Calculated properties

a-SiO₂ surface with OH coverage of 4.1 nm⁻², etch step (*O)Si(OH)3 + H2O(g) + H2O(g) → *OH + H2O(g) + Si(OH)4(g) (H2O breaking the last Si-O back bond, with a second H2O as the proton's relay; once the site has reacted with 2 H2O), at the Si that starts bonded to O at 1.61, O at 1.61, O at 1.63 and O at 1.65 Å, whose 1.63 Å bond breaks, 1.45 nm² cell by r2SCAN+rVV10 (remark: one patch of a glass that a learned potential made; one site of one small amorphous model; the surface is metastable, as it has a lower form; charges from the smooth valence density) → AIM atomic charge of the reacting Si at the TS geometry 3.22 e